DFT results

Crystal & Symmetry & Functional & Result \\
\hline
Sr$_{4}$Tl$_{2}$N & #141 & DFT (r2SCAN) & electrons per atom (filled shells, Tl 6s) 1.6; band centre from the Fermi level (filled shells, Tl 6s) -6.17 eV; electrons per atom (filled shells, Tl 6p) 2.9; band centre from the Fermi level (filled shells, Tl 6p) -0.91 eV; electrons per atom (filled shells, N 2p) 4.9; band centre from the Fermi level (filled shells, N 2p) -1.77 eV \\
Nb$_{2}$Fe$_{3}$Ru & #194 & DFT (r2SCAN) & mean Bader basin volume (Nb) 14.8 Å³; mean Bader basin volume (Fe) 12.5 Å³; mean Bader basin volume (Ru) 17.8 Å³ \\
Ac3NpP2N8 & P-3m1 & DFT (r2SCAN) & mean Bader charge (Ac) 2.12 e; mean Bader charge (Np) 2.31 e; mean Bader charge (P) 3.50 e; mean Bader charge (N) -1.96 e \\
Cs2PaO4 & I4/mmm & DFT (r2SCAN) & plasma frequency 1.10 eV; rms Fermi velocity 2.08 ×10⁵ m/s; resistivity times mean free path 91.0 ×10⁻¹⁶ Ω m²; lowest plasma frequency 0.06 eV; highest plasma frequency 1.35 eV; resistivity times mean free path along best axis 60.7 ×10⁻¹⁶ Ω m² \\
Hf4Co3Al16 & P4/mmm & DFT (r2SCAN) & permittivity at 633 nm (ε1) 0.11; permittivity at 633 nm (ε2) 23 \\
Pb5S2I6 & C2/m & r2SCAN+rVV10 & electron density of states mass 0.94 m_e; effective density of conduction states at 300 K 2.3e+19 per cm³; distance to the next conduction band 0.57 eV; hole mass 1.1 m_e; hole density of states mass 1.3 m_e; effective density of valence states at 300 K 3.6e+19 per cm³ \\
TlMnF$_{6}$ & #2 & r2SCAN+U & Neel temperature 4.9 K; mean field temperature 7.4 K; Curie Weiss temperature -6.5 K; magnon bandwidth 1.3 meV; fastest magnon speed 0.54 km/s; slowest magnon speed 0.15 km/s \\
K$_{2}$PbP$_{4}$O$_{12}$ & #82 & DFT (r2SCAN) & electron density of states mass 7.5 m_e; effective density of conduction states at 300 K 5.2e+20 per cm³; distance to the next conduction band 0.18 eV; hole mass 1.9 m_e; hole density of states mass 1.8 m_e; effective density of valence states at 300 K 5.9e+19 per cm³ \\
Sc2PtSi2 & C2/m & DFT (r2SCAN) & elastic constant (C11) 221 GPa; elastic constant (C12) 109 GPa; elastic constant (C13) 95.8 GPa; elastic constant (C22) 214 GPa; elastic constant (C23) 72.4 GPa; elastic constant (C33) 194 GPa \\
K$_{3}$NaNp$_{2}$S$_{6}$ & #12 & r2SCAN+rVV10 & mean Bader charge (K) 0.80 e; mean Bader charge (Na) 0.86 e; mean Bader charge (Np) 2.06 e; mean Bader charge (S) -1.23 e \\
TlAs2O6 & P-31m & hybrid DFT (HSE06) & theoretical band gap 2.2 eV \\
Ti$_{2}$Ta$_{3}$B$_{6}$ & #65 & DFT (r2SCAN) & absorption of a small sphere in water (400 to 700 nm) 13 μm²/μm³; absorption of a small sphere in water (700 to 1350 nm) 5.0 μm²/μm³ \\